formula  system  method  remark  result
ligand dissociation step (cyclo[CCHCHCHCHCH])Ru(CHD)(ad) → cyclo[CCHCHCHCHCH](ad) + Ru(CHD)(ad) on the (0001) facet of Ru  chd: 1,3-cyclohexadiene  harmonic transition-state theory on optB88-vdW//rev-vdW-DF2  the same calculation in rev-vdW-DF2 missed its lab check on barriers; an adsorbate's ring lies on the surface, and has nearly left its metal  base-10 logarithm of the forward reaction rate constant in s⁻¹ at 200 °C 7.5; base-10 logarithm of the forward reaction rate constant in s⁻¹ at 300 °C 8.5; base-10 logarithm of the forward reaction rate constant in s⁻¹ at 400 °C 9.2
the reaction MoCp(CO)2(NO)* + O* → Mo(cyclo[CCHCHCHCH])(CO)2(NO)* + OH* on Mo(110) precovered with 11.4 O per nm²  1.75 nm² cell  harmonic transition-state theory on optB88-vdW//rev-vdW-DF2  the same calculation in rev-vdW-DF2 missed its lab check on clean surfaces' barriers; the layer rearranges into a higher form than its reference, and a lower one may exist; the layer rearranges into a lower form than its reference; the layer has a lower arrangement that the search missed; may be too fast, as any rise to the separated fragments isn't counted  log₁₀(k1/s⁻¹), forward step, per site with θ = 1 for each adsorbed reactant, T = 200 °C -9.1; log₁₀(k1/s⁻¹), forward step, per site with θ = 1 for each adsorbed reactant, T = 300 °C -5.2; log₁₀(k1/s⁻¹), forward step, per site with θ = 1 for each adsorbed reactant, T = 400 °C -2.5
the reaction CHCCO* → CHC* + CO* on Rh(100)  -  harmonic transition-state theory on RPBE//rev-vdW-DF2  -  base-10 logarithm of the forward reaction rate constant in s⁻¹ at 200 °C 9.4; base-10 logarithm of the forward reaction rate constant in s⁻¹ at 300 °C 10.1; base-10 logarithm of the forward reaction rate constant in s⁻¹ at 400 °C 10.6; log₁₀(k_−1/s⁻¹), reverse step, per site with θ = 1 for each reacting adsorbate, T = 300 °C 0.9
CH3CH2CH3* → CH3CH2CH2* + H* on Al/Cu-terminated θ-CuAl2(101)  -  harmonic transition-state theory on rev-vdW-DF2  this method missed its lab check on barriers  base-10 logarithm of the forward reaction rate constant in s⁻¹ at 200 °C -3.6; base-10 logarithm of the forward reaction rate constant in s⁻¹ at 300 °C -0.9; base-10 logarithm of the forward reaction rate constant in s⁻¹ at 400 °C 0.9; log₁₀(k_−1/s⁻¹), reverse step, per site with θ = 1 for each reacting adsorbate, T = 300 °C 0.8; log₁₀ of the surface reaction probability per collision from the gas phase at 300 °C -13.7
reaction Ni(tmeda)Cl2* + AlH(CH3)2* → Ni(tmeda)Cl* + AlH(CH3)2Cl* on Al-terminated NiAl(100)  tmeda: tetramethylethylenediamine  harmonic transition-state theory on rev-vdW-DF2  this method missed its lab check on barriers; the barrier may be far too high, as the path may not begin at the reactant's lowest pose; only an estimate, as no saddle converged  log₁₀(k1/s⁻¹), forward step, per site with θ = 1 for each adsorbed reactant, T = 200 °C 8.9; log₁₀(k1/s⁻¹), forward step, per site with θ = 1 for each adsorbed reactant, T = 300 °C 9.5; log₁₀(k1/s⁻¹), forward step, per site with θ = 1 for each adsorbed reactant, T = 400 °C 9.8
CHCHCCH(ads) → CHCCHC(ads) + H(ads) on the Ir(100) surface  -  harmonic transition-state theory on RPBE//rev-vdW-DF2  -  base-10 logarithm of the forward reaction rate constant in s⁻¹ at 200 °C 5.0; base-10 logarithm of the forward reaction rate constant in s⁻¹ at 300 °C 6.5; base-10 logarithm of the forward reaction rate constant in s⁻¹ at 400 °C 7.5; log₁₀(k_−1/s⁻¹), reverse step, per site with θ = 1 for each reacting adsorbate, T = 300 °C 7.1